Simulation summary

## WVGeSi3 (space group Amm2)
MACE-MPA-0 (machine-learned potential) results
bulk modulus: 198 GPa

## ordered PbS0.2Te0.8 (space group C2/m), (010) surface plane, 6.7 Å film
hybrid DFT (HSE06) results
calculated Eg (direct): 0.601 eV

## Ga2In2TeSe2S (space group Pm)
r²SCAN+D3(BJ) results
hole effective mass mh* harmonically averaged over directions: 0.297 m₀
modulus of rigidity (Hill average): 16.37 GPa
Young's modulus (Voigt–Reuss–Hill average): 40.68 GPa
In4TeSe2S–Ga4TeSe2S mixing energy (Pm endmembers as reference): 22.87 meV per atom
Poisson's ratio (Voigt–Reuss–Hill average): 0.242

## In2GeTe (space group I-42d), (110) surface plane, 9.0 Å film
DFT (LDA) results
conduction band minimum below the vacuum level: 3.95 eV

## Ir5Mo (space group C2/m)
hybrid DFT (HSE06) results
density of electronic states g(E) within roughly 0.2 eV on either side of the Fermi level: 0.552 states/eV per atom

## ZrLa2CaO6 (space group P2_1/c), (010) surface plane, 9.0 Å film
DFT (r2SCAN) results
surface energy γ: 1.10 J m⁻²

## Zn2Ag2SrBa (space group P-3m1), (11-20) surface plane, 4.6 Å film
DFT (r2SCAN) results
WF: 3.26 eV

## AgIn4AlTe8 (space group P-42m), Bi substituting for Te (next to 1 Ag and 2 In), 1 in 16
MVS results
maximum spin magnetic moment on a single atom: 0.396 μ_B